Calculated properties

With r²SCAN + T-matrix and Boltzmann transport, we obtain for interstitial Mo (Moᵢ) in wurtzite AlN (P6₃mc) (uncharged defects at 1E20/cm3, mean over crystal directions) (remark: this method missed its lab check) a lattice thermal conductivity (LTC) at T = 200 K of 170 W m-1 K-1, a lattice thermal conductivity (LTC) at T = 400 K of 98.1 W m-1 K-1 and a lattice thermal conductivity (LTC) at T = 600 K of 72.7 W m-1 K-1. With HSE06 (partly with r²SCAN force constants) + T-matrix and Boltzmann transport, we obtain for Cr on Si's site in 4H-SiC (P63mc) (4H polytype, hexagonal (h) Si site, neutral, 2 unpaired electrons, 1e20 defects/cm³, averaged over directions) (remark: the same calculation in r2SCAN missed its lab check; leaves out scattering by the defect's spin or reorientation; from a small supercell, whose images affect the defect strongly) a lattice thermal conductivity (LTC) at T = 200 K of 476 W m-1 K-1, a lattice thermal conductivity (LTC) at T = 400 K of 186 W m-1 K-1 and a lattice thermal conductivity (LTC) at T = 600 K of 121 W m-1 K-1. With HSE06 (partly with r²SCAN force constants) + T-matrix and Boltzmann transport, we obtain for a F-on-O substitution (FO) in corundum (Al₂O₃) (charge state +1, free-carrier scattering neglected, defect concentration 1 × 10²⁰ cm⁻³, directionally averaged) (remark: the same calculation in r2SCAN missed its lab check on dopants that give free carriers; the defect's scattering is probably a little low) a lattice thermal conductivity (LTC) at T = 200 K of 65.1 W m-1 K-1, a lattice thermal conductivity (LTC) at T = 400 K of 24.5 W m-1 K-1 and a lattice thermal conductivity (LTC) at T = 600 K of 15.7 W m-1 K-1. With PBEsol (partly with r²SCAN force constants) + T-matrix and Boltzmann transport, we obtain for an Au-on-Mg substitution (AuMg) in MgO (Fm3̄m) (1E20 defects/cc, defect charge -1, free-carrier scattering off) (remark: the same calculation in r2SCAN missed its lab check on dopants that give free carriers; the defect's scattering is probably a little low; may not be converged in the phonon mesh) a lattice thermal conductivity (LTC) at T = 200 K of 48.5 W m-1 K-1, a lattice thermal conductivity (LTC) at T = 400 K of 28.9 W m-1 K-1 and a lattice thermal conductivity (LTC) at T = 600 K of 19.7 W m-1 K-1.